DFT results

With DFT-LDA, we obtain for the InPS2Se2(100) surface [C2, no. 5] (5.9 Å slab) a valence band maximum below the vacuum level of 5.6 eV. Calculations on the orthorhombic perovskite GaO3Y(100) surface (8.3 Å slab) with r²SCAN+D3(BJ)-ATM yield a valence band maximum below the vacuum level of 6.4 eV. With hybrid DFT (HSE06), we obtain for a neutral chlorine vacancy defect (Vac_{Cl}) in a sheet of CaCl2O4 (supercell of 28 atoms) (remark: doubtful) a valence band maximum below the vacuum level of 5.3 eV. With DFT (PBEsol), we obtain for the Al2O6Sr3(101) surface [I4/mmm, no. 139] (7.4 Å slab) a valence band maximum below the vacuum level of 4.6 eV. Calculations on the ordered Mg0.25Zn0.75O(100) surface [I4/mmm, no. 139] (10.6 Å slab) with HISS yield a valence band maximum below the vacuum level of 6.1 eV. With hybrid DFT (HSE06), we obtain for substitutional carbon on the boron site (C_{B}) in a sheet of BSe (1/32 substitution) (remark: doubtful) a valence band maximum below the vacuum level of 3.6 eV. Calculations on the PbS2Sn(010) surface [C2/m, no. 12] (6.2 Å slab) with DFT-LDA yield a valence band maximum below the vacuum level of 4.4 eV. Calculations on a two-dimensional crystal of Mo2S2SeTe [C2/m, no. 12] (2L) with rVV10 yield a valence band maximum below the vacuum level of 5.6 eV. With DFT (r2SCAN), we obtain for the (100) surface of Hg2SeTe [Pmn21] (9.0 Å film) a valence band maximum below the vacuum level of 5.3 eV. Calculations on the (110) surface of In4PAs3 [Pmn21] (8.3 Å film) with DFT (PBEsol) yield a valence band maximum below the vacuum level of 4.9 eV. With DFT-LDA, we obtain for a two-dimensional crystal of OTeZr [P4/nmm, no. 129] (2L) a valence band maximum below the vacuum level of 5.4 eV. With optB86b-vdW, we obtain for the (100) surface of Tl2ZnF4 [I4/mmm] (10.3 Å film) a valence band maximum below the vacuum level of 6.3 eV. Calculations on the CaO6SrTi2(100) surface [I-42m, no. 121] (8.1 Å slab) with vdW-DF2 yield a valence band maximum below the vacuum level of 6.3 eV. With HSEsol, we obtain for the BLiMgN2(100) surface [I-4m2, no. 119] (7.6 Å slab) a valence band maximum below the vacuum level of 5.5 eV. Calculations on a (11-20)-oriented slab of FGeSr (slab thickness of about 8 Å, indexed in the ordered cell, Ge atoms nearest the surface replaced with Si) with DFT (r2SCAN) yield a valence band maximum below the vacuum level of 3.3 eV. With sX-LDA, we obtain for the BaCaLi2P2(11-20) surface [P-3m1, no. 164] (8.8 Å slab) a valence band maximum below the vacuum level of 3.5 eV. With DFT (r2SCAN), we obtain for the (11-20) surface of Ge2HfTiO6 [R3m] (5.6 Å film) a valence band maximum below the vacuum level of 6.2 eV. Calculations on the AsBe2PSr(100) surface [I4mm, no. 107] (3.7 Å slab) with TASK (remark: doubtful: the cells may differ in a second way, such as a distortion that only some of them made, so their differences needn't come from the stated change) yield a valence band maximum below the vacuum level of 4.5 eV. With HISS, we obtain for a two-dimensional crystal of AcIPt a valence band maximum below the vacuum level of 5.1 eV. With DFT (r2SCAN), we obtain for the CuHg2InSe4(010) surface [Cm, no. 8] (4.2 Å slab) a valence band maximum below the vacuum level of 5.3 eV. Calculations on the (100) surface of Sr3GeO [Pnma] (14.2 Å film) with r²SCAN+D3(BJ)-ATM yield a valence band maximum below the vacuum level of 1.8 eV. With DFT (PBEsol), we obtain for the HfO8SiTi2(010) surface [Cmm2, no. 35] (9.7 Å slab) a valence band maximum below the vacuum level of 7.0 eV. With vdW-DF3-opt1, we obtain for a sheet of Sc2CF2 [P-3m1] (4 layers) a valence band maximum below the vacuum level of 5.1 eV. With DFT (PBEsol), we obtain for the chalcopyrite BeGeN2(110) surface (5.9 Å slab) a valence band maximum below the vacuum level of 6.0 eV. With rSCAN, we obtain for a two-dimensional crystal of CI2Y2 [R-3m, no. 166] (1-layer-thick film) a valence band maximum below the vacuum level of 5.4 eV. With HSEsol, we obtain for the Ba2HfOS3(010) surface [Immm, no. 71] (7.5 Å slab) a valence band maximum below the vacuum level of 4.4 eV. With HISS, we obtain for the CGe6Si(11-20) surface [R3m, no. 160] (3.8 Å slab) (remark: doubtful: this k-mesh is coarse for a metal) a valence band maximum below the vacuum level of 5.4 eV. Calculations on the CCaFO3Rb(11-20) surface [P-6m2, no. 187] (7.7 Å slab) with HSE12 yield a valence band maximum below the vacuum level of 7.0 eV. With DFT-LDA, we obtain for a two-dimensional crystal of AlSiTe [R-3m, no. 166] (1-layer-thick film) a valence band maximum below the vacuum level of 5.0 eV. With hybrid DFT (HSE06), we obtain for the Br5Fr4Rb(001) surface [Immm, no. 71] (12.8 Å slab) a valence band maximum below the vacuum level of 6.1 eV. With HSE06+D3, we obtain for a sheet of Zr3S3Se2Te [Cm] (2 layers) (remark: doubtful) a valence band maximum below the vacuum level of 5.5 eV. Calculations on the AsB4NP2(010) surface [Cm, no. 8] (7.6 Å slab) with TM yield a valence band maximum below the vacuum level of 5.5 eV.